Computed values

| crystal | case | theory | remark | result |
|---|---|---|---|---|
| amorphous oxide of In and Zn in the atomic ratio 1:2 | H atom (neighbours Zn at 1.74 Å (which has 4 O), Zn at 1.79 Å (4 O), In at 2.30 Å (6 O); nearest O at 2.24 and 2.36 Å) with the most spin in its sphere at interstitial H (charge 0; as H on metal; nearest metals Zn at 1.7 Å, Zn at 1.8 Å, In at 2.3 Å, In at 2.7 Å and Zn at 3.5 Å) | r2SCAN | a learned potential made the glass; this form is never the stable one in HSE06 | Ns↑ − Ns↓ in the atom's PAW sphere 0.195 electrons |
| bixbyite diindium trioxide | Sc_In, most stable geometry for each charge state | HSE06 | the supercell may bias an open shell's anisotropy; not checked against measurements | shift of the defect formation energy on -1.5% hydrostatic volume change, q = +1, Fermi level pinned at the valence band maximum -12 meV; shift of the defect formation energy on +1.5% hydrostatic volume change, q = +1, Fermi level pinned at the valence band maximum 9 meV; change in defect formation energy at -2% biaxial strain in the (001) plane, most favorable orientation, charge state +1, Fermi level at the VBM -102 meV; ΔE_form (-1% strain, uniaxial stress ∥ [110], q = +1, EF at VBM, most stable orientation) -29 meV; ΔE_form (+1% strain, uniaxial stress ∥ [110], q = +1, EF at VBM, most stable orientation) -7 meV |
| otherwise hydrogen-covered silicon (110) face | band of the bend of SiH bonded to three Si (2 modes per cell) at the reacting site after the step Si2H6(g) → Si2H5* + H* (at two bonded surface atoms (bare Si and bare Si)), cell covering 1.3 square nanometres | r2SCAN+rVV10 | the product may have lower forms | harmonic wave number of the lowest-energy mode in the band 626 cm-1; maximum harmonic wavenumber among the band's modes 639 cm-1 |
| bare Rh(111) | reaction SiH4 → SiH3* + H* (dissociative adsorption), 0.99 nm² cell | RPBE//r2SCAN+rVV10 | not checked against measurements; its electronic state is in doubt; other bonds change too; r2SCAN+rVV10's magnetism here may be an artefact | overall reaction energy, from the separated reactants to the product -2.47 eV |
| amorphous In-Ga-Zn oxide (In:Ga:Zn = 5:1:3) | Ga atom (bonded to 5 O; 2.99 Å from the defect) at interstitial H (charge +1; as a hydroxyl; nearest metals Zn at 2.6 Å, In at 2.8 Å, Zn at 2.8 Å, In at 2.9 Å and Ga at 3.0 Å) | HSE06 on r2SCAN geometries | such values missed their lab check; a learned potential made the glass; includes a lasting rearrangement of the glass | quadrupole interaction constant C_Q of the ⁷¹Ga nucleus 16.6 MHz |
| Ge(100)-(2×1), with one H on each dimer atom | ordered monolayer of the alkyne C12H5F17 (Ge-H* + R-C≡CH → Ge-CH=CHR*, R = 1H,1H,2H,2H-perfluorodecyl), 3.13 molecules per nm², 2 per cell | r2SCAN+rVV10 on rev-vdW-DF2 geometries | not checked against measurements | average reaction energy per adsorbate (uncoated surface and gas as reference, negative = favourable) -2.80 eV |
| reaction Co(tmeda)Cl* → Co(tmeda)* + Cl* on Si-terminated CoSi2(111) | tmeda: tetramethylethylenediamine | r2SCAN+rVV10//rev-vdW-DF2 | the same calculation in rev-vdW-DF2 missed its lab check; no saddle was found on the path | barrier along the proposed path, relative to the adsorbed reactant 0.12 eV |
| gas-phase ligand exchange Ru(C2H5)Cp(CO)2 + SiCl4 → RuCpCl(CO)2 + SiCl3CH2CH3 | - | transition-state theory with Eckart tunneling on ωB97M-V//ωB97X-D3(BJ) | not checked against measurements; part of the path wasn't followed, so the barrier may be higher | base-10 logarithm of the high-pressure-limit probability of reaction per collision at 100 °C -24.9; base-10 logarithm of the high-pressure-limit probability of reaction per collision at 200 °C -20.9; base-10 logarithm of the high-pressure-limit probability of reaction per collision at 300 °C -18.3; base-10 logarithm of the high-pressure-limit probability of reaction per collision at 400 °C -16.5 |
| H-terminated 4H-SiC(0001) | reaction NH3(g) + H* → NH2* + H2(g) (exchange with a surface group; the two bonds swap partners) at a surface Si atom, cell cross-section 0.98 nm² parallel to the surface | r2SCAN+rVV10 | not checked against measurements | activation energy from the adsorbed state 1.40 eV; saddle-point energy relative to the separated reactants 1.30 eV; reverse barrier from the adsorbed products 1.87 eV; maximum uphill energy along the full pathway through desorption, from any state to any later one 1.40 eV |
| amorphous oxide of In and Ga in the atomic ratio 3:1 | In atom (bonded to 6 O; 3.10 Å from the defect) at an O vacancy holding one H (charge +1; as H on metal; the missing O was bonded to 1 In and 2 Ga; nearest metals Ga at 1.8 Å, Ga at 2.2 Å, In at 2.3 Å, In at 3.2 Å and Ga at 3.2 Å) | r2SCAN | such values missed their lab check, which had only other elements; a learned potential made the glass | ¹¹⁵In nuclear quadrupole coupling constant (C_Q) -291 MHz; electric-field-gradient (EFG) asymmetry η 0.13 |
| isolated neutral N–Ca diatomic system | lowest state found, head-on (180° c.m. scattering), c.m. energies | scalar-relativistic LDA | not checked against measurements | turning-point distance for a collision energy of 1 eV 1.365 angstrom; turning-point distance for a collision energy of 3 eV 1.282 angstrom; turning-point distance for a collision energy of 10 eV 1.117 angstrom; turning-point distance for a collision energy of 30 eV 0.935 angstrom; turning-point distance for a collision energy of 100 eV 0.731 angstrom; turning-point distance for a collision energy of 1000 eV 0.3373 angstrom |
| H-covered AlN(0001)-2×2 with N adatoms | reaction SiH4(g) + H* → SiH3* + H2(g) (exchange with a surface group; the molecule's H atom bonds to the surface group's H atom, and the rest of the molecule stays on the surface) at a surface N adatom, 1.00 nm² cell | ωB97M-V//r2SCAN+rVV10 | not checked against measurements | activation energy from the adsorbed state 2.81 eV; saddle-point energy relative to the separated reactants 2.50 eV; maximum uphill energy along the full pathway through desorption, from any state to any later one 2.81 eV |
| gaseous SiH(OSiH3) | name: hydrido(siloxo)silicon | binary-encounter-Bethe (BEB) theory on Hartree-Fock orbitals with an ωB97M-V threshold | not checked against measurements | maximum total electron-impact ionization cross section 9.00 Å²; electron energy at the ionization cross section maximum 66 eV |
| the gas-phase dissociation Hf(NCO)4 → Hf(NCO)3 + NCO | - | ωB97M-V//ωB97X-D3(BJ) | not checked against measurements | energy required to break the bond at T = 0 K 5.53 eV |
| Ti on Hf's site in a stack of amorphous HfO2 between Ti3AlC(001) electrodes | 2.2 Å from the electrode's outer plane at interface 1, at a site bonded to 1 Al + 5 O, 7.2×10¹³ per cm² | PBEsol | one site in one model; includes a wider rearrangement of the stack; the oxide holds a little charge at the Fermi level; only its sign was checked against measurements | ΔSBH for electrons (positive = increase in effective work function) 0.15 eV |
| [Pt(OH)2(H2O)2]⁰(aq) | singlet with a square-planar ligand arrangement | ωB97M-V/SMD//B3LYP-D4 with no outer waters | - | HOMO energy -8.752 eV; lowest unoccupied MO energy (orbital may be spatially diffuse) 0.749 eV; gas-to-solution transfer energy (continuum solvent model) -140.2 kJ mol⁻¹; dipole moment μ 8.93 D |